First-principles data

| Crystal | System | Functional | Shortest Ru-Mo contact [Å] | Ruthenium solute charge by Bader partitioning [e] | Dilation normal to the GB plane relative to the clean GB [Å] |
|---|---|---|---|---|---|
| Ru-doped Σ5 (001) twist grain boundary of bcc Mo | occupying Mo lattice sites, 1.01 solutes per nm² | DFT-r2SCAN | 2.47 | -0.88 | -0.02 |